AcNa2SbTe4 [P2/m, no. 10], bismuth on the tellurium site (BiTe) (next to 2 Ac, 3 Na and 1 Sb), 1 out of 16
functional: DFT (r2SCAN)
substitution energy: 2.31 eV

palmierite-type Ba3Nb2O8 [R-3m], Ge substituting for Nb, 1 in 4
functional: hybrid DFT (HSE06)
remark: doubtful: it includes the strain energy of another functional's geometry
substitution energy: 6.48 eV

Pd3La2MgAs4 [P-4m2, no. 115], cadmium on the magnesium site (CdMg), 1 out of 4
functional: DFT (r2SCAN)
substitution energy: 0.99 eV

Ga8RuZr2 [P4/mmm, no. 123], cadmium on the gallium site (CdGa) (site 2 of 3), 1 out of 32
functional: DFT (r2SCAN)
substitution energy: 0.20 eV